Calculated properties

| crystal | symmetry | case | method | remark | result |
|---|---|---|---|---|---|
| RuCo | Pmma | - | DFT-LDA | - | N(E) within ~0.2 eV of EF 1.407 states/eV per atom; mean magnitude of the group velocity on the Fermi surface 2.720 10⁵ m/s; spin polarization near the Fermi level 10.57 %; maximum spin magnetic moment on a single atom 0.511 Bohr magnetons |
| K2H4CoSe2O10 | P-1 | in the unit cell of K2H4CoS2O10 | PBEsol+DMFT | - | maximum PM-phase persistent d-shell moment 2.843 Bohr magnetons; maximum equal-time d-shell moment 2.874 Bohr magnetons |
| cinnabar-type mercuric selenide | - | at p = 2 GPa | rev-vdW-DF2 | - | lowest zone-center optical phonon frequency (negative if imaginary) 32.88 cm-1 |
| Bi4Se3Te3 | R3m | +0.8% uniaxial strain along [11-20] | rev-vdW-DF2 | doubtful: the gap is so narrow that the bands may be crossed or inverted | calculated smallest valence-to-conduction band gap at the same k-point 0.116 eV |